First-principles data

At the GGA-PBEsol level, a neutral vacancy on the Te sublattice (V(Te)) in orthorhombic Sc5Ge2Te2 (No. 64) (simulation box of 36 atoms) shows a density of states within about 0.4 eV of the Fermi level of 0.889 states/eV per atom.

At the r²SCAN+rVV10 level, V5CoPt4 (P4/mmm) shows a density of states within about 0.2 eV of the Fermi level of 0.755 states/eV per atom.

According to r²SCAN, monoclinic BaSr4Ca8(110) (No. 12) (15.5 Å thick) has a density of states within about 0.2 eV of the Fermi level of 1.253 states/eV per atom.

According to r²SCAN, tetragonal Pd4SiP (No. 141) has a lattice constant a of 5.690 Å, a lattice constant c of 11.39 Å, a density of 8.727 g/cm³, a mean distance to the nearest neighbour of 2.463 Å and a shortest distance between two atoms of 2.462 Å.